Calculated properties

CaCu5-type ThFe₅ | r²SCAN | net moment: 1.9 μB/atom
CaRuO4 (space group P2/c) | Boltzmann equation in r2SCAN | share of the lattice thermal conductivity that is tunnelling between modes at 300 K by the Boltzmann equation in r2SCAN: 8.27 % | mean width of the phonons, as a share of their frequency, at 300 K by the Boltzmann equation in r2SCAN: 2.45 %
orthorhombic Hf₂N₂S(011) (space group Immm) | r2SCAN+rVV10 | surface energy: 1.2 J/m2
trigonal ErCrTeO₆(21̄1̄4) (space group P3̄1c) | r2SCAN+U | surface energy: 1.5 J/m2